DFT results

1. the reaction Si3H8* → SiH3SiH2SiH2* + H* on Si/Ti-terminated C54-TiSi2(131) (axes a < b < c): RPBE//rev-vdW-DF2 (remark: not checked against measurements; a bond is so stretched that an adsorbate may be little more than its pieces) reaction energy E_rxn, non-interacting separate adsorbates -0.66 eV
2. the aqueous cleavage of the In-Sb bond of In(OH)2(H2O)-SbH2 (a cluster model of InSb) by acid hydrolysis with H3O⁺, 3 further explicit waters, etchant at 1 mol/L, hydrolysis: ωB97M-V/SMD//B3LYP-D4 (remark: this method missed its lab check; the metal has fewer neighbors than in many solids, so may react far more easily than its film; the metal may hold too few waters; ωB97M-V's barriers on metals are below measured ones) free energy of activation ΔG_act (25 °C, max. rise from reactants or any prior minimum) 124.6 kJ/mol, log10 of the per-bond transition state theory rate in s⁻¹ at 25 °C in 1 M etchant -9.0
3. the gas-phase dissociation CF3COF⁺ → CF2CFO + F⁺, parent molecule: trifluoroacetyl fluoride: ωB97M-V//ωB97X-D3(BJ) (remark: not checked against measurements) dissociation energy D_0 10.16 eV
4. gas-phase reaction Ru(CO)4(thf) → Ru(CO)3(thf) + CO, thf: tetrahydrofuran: r2SCAN-D4//PBE0-D3(BJ) (remark: this method missed its lab check) BDE at 298 K 123.6 kJ/mol